First-principles data

DFT (r2SCAN) predicts that tungsten technetium germanide (W2Tc5Ge2) in I4mm has a bulk modulus K of 272 GPa. DFT (r2SCAN) gives thulium nickel germanide (Tm2NiGe6) in Cmce a bulk modulus K of 101 GPa. DFT (r2SCAN) gives Cu3Ag3Sn2 in P-6m2 a bulk modulus K of 102 GPa. DFT (r2SCAN) gives beryllium cobalt oxide (BeCo2O4) in P6_3mc a bulk modulus K of 249 GPa. DFT (r2SCAN) gives PbMg4GeV2O12 in I2_12_12_1 a bulk modulus K of 123 GPa. DFT (r2SCAN) predicts that Ta4C3S2 in R3m has a bulk modulus K of 89 GPa. DFT-PBEsol gives yttrium copper silicide (YCu2Si2) in I4/mmm a bulk modulus K of 129 GPa. DFT (r2SCAN) gives rubidium tin oxide (Rb4SnO4) in P2_12_12_1 a bulk modulus K of 29 GPa. r²SCAN+U predicts that lead copper oxide (PbCu2O4) in I4_1/a has a bulk modulus K of 155 GPa. r²SCAN+rVV10 gives Sc4HO2 in P-42m a bulk modulus K of 103 GPa. r²SCAN+rVV10 predicts that copper hafnium selenide (Cu2HfSe3) in C2/m has a bulk modulus K of 59 GPa. DFT (r2SCAN) gives the Pd-Cu-Zn compound Pd3CuZn5 in C2/m a bulk modulus K of 145 GPa. DFT (r2SCAN) gives bismuth mercury tantalum fluoride (Bi2Hg4TaF12) in P1 a bulk modulus K of 21 GPa. r²SCAN+rVV10 predicts that ordered AgMg2.5Cd1.5I9 in P321 has a bulk modulus K of 22 GPa. DFT (r2SCAN) predicts that niobium vanadium silicide (NbV2Si) in P4_2/mmc has a bulk modulus K of 198 GPa. DFT (r2SCAN) predicts that the Mn-Os-Al compound MnOsAl3 in P4/mmm has a bulk modulus K of 151 GPa.